Calculated properties

Mg7Zn16GeS24 (Pm, monoclinic), ISPIN = 1 by r2SCANh → density ρ 3.43 g/cm3
Hf2Be2In (P4/mbm, tetragonal) by DFT-r2SCAN → density ρ 10.10 g/cm3, energy relative to competing phases -58 meV atom⁻¹, atomisation energy per atom 4.84 eV atom⁻¹, electronic density of states at the Fermi level N(E_F) 0.35 per eV per atom
beta1-NdMg3 by DFT-r2SCAN → density ρ 3.57 g/cm3, energy relative to competing phases -34 meV atom⁻¹, electronic density of states at the Fermi level N(E_F) 0.45 per eV per atom
Sr4BiZrV6O22 (P1, triclinic) by DFT-r2SCAN → density ρ 4.52 g/cm3, energy relative to competing phases 28 meV atom⁻¹, atomisation energy per atom 5.98 eV atom⁻¹
LaAu2Si2 (I4/mmm, tetragonal) by DFT-r2SCAN → density ρ 9.99 g/cm3, energy relative to competing phases -34 meV atom⁻¹, atomisation energy per atom 4.70 eV atom⁻¹, electronic density of states at the Fermi level N(E_F) 0.26 per eV per atom
Cu3VS4 (I-42m, tetragonal) by r2SCAN+rVV10 → density ρ 4.38 g/cm3, energy relative to competing phases 76 meV atom⁻¹, atomisation energy per atom 4.33 eV atom⁻¹; vs experimental value: Cu3VS4 (sulvanite, P-43m): density 4 g/cm³ (specific gravity)
tin ditelluride (SnTe2) (P-3m1, trigonal) by vdW-DF3-opt2 → density ρ 6.65 g/cm3, energy relative to competing phases 68 meV atom⁻¹, electronic density of states at the Fermi level N(E_F) 0.55 per eV per atom
V4Ir4C3 (R-3m, rhombohedral), ISPIN = 1 by DFT-r2SCAN → density ρ 13.51 g/cm3, atomisation energy per atom 6.75 eV atom⁻¹, electronic density of states at the Fermi level N(E_F) 0.601 per eV per atom
Zn8CrTi7N16 (P1, triclinic) by DFT-r2SCAN → density ρ 4.95 g/cm3, energy relative to competing phases 16 meV atom⁻¹, atomisation energy per atom 4.87 eV atom⁻¹
Ca3PdN (Pm-3m, cubic) by r2SCAN+rVV10 → density ρ 3.71 g/cm3, energy relative to competing phases 56 meV atom⁻¹, atomisation energy per atom 3.93 eV atom⁻¹, electronic density of states at the Fermi level N(E_F) 0.47 per eV per atom
AgMo2SbO8 (C2/m, monoclinic) by r2SCAN+rVV10 → density ρ 5.85 g/cm3, energy relative to competing phases 58 meV atom⁻¹, atomisation energy per atom 5.13 eV atom⁻¹
c-titanium(IV) sulfide by DFT-r2SCAN → density ρ 3.15 g/cm3, energy relative to competing phases 17 meV atom⁻¹, atomisation energy per atom 5.01 eV atom⁻¹; vs experimental value: TiS2 (P-3m1): density 3.22 g/cm³ (approximate), cohesive energy 4.94 eV per atom (heats of formation)